Computed values

Within r²SCAN ΔSCF on r²SCAN+rVV10 geometries, a Hf atom (in F5H5HfN3W; bonded to 3 N and F, and to 3 N of the surface) of the adsorbed product of the step Hf-N-H* + WF6 → Hf-N-WF5* + HF (earlier: HfCl4 binds at N-H and loses Cl as HCl, then NH3 replaces the grafted group's Cl with NH2, releasing HCl (three times)) on β-Si₃N₄ (0001) facet functionalized with NH₂ at 6.0/nm² and NH at 6.0/nm² (at a coverage of 0.67/nm²) (remark: its lab check passed, but had no case like this; its calibration, in a metal, may not carry over; the product may have lower forms; less sure for a transition metal in a compound) is found to have a Hf 4f7/2 core ionization energy (relative to the vacuum level of the surface with no adsorbate, calibrated using one experimental peak) of 19.87 eV.

NH₃ on H-terminated Si₀.₅Ge₀.₅(100)-(2×1), with one H per dimer atom (adsorbed as the whole molecule, 0.82 per square nanometre) was studied in r²SCAN+rVV10 (remark: not checked against measurements; one random arrangement of the alloy), where its adsorption energy E_ads (negative = exothermic) equals -0.27 eV.